Computed values

initially bare Si(100), with buckled dimers (p(2×2)), after adsorbing 6.8 HBr per nm², removal of one surface atom as SiBr4(g), 1.18 nm² cell
functional: rev-vdW-DF2//r²SCAN+rVV10
remark: not checked against measurements; a rebuilt layer, which a real surface needn't reach; an upper bound
removal energy (at the easiest site found, with any ligands taken from the surface): 3.00 eV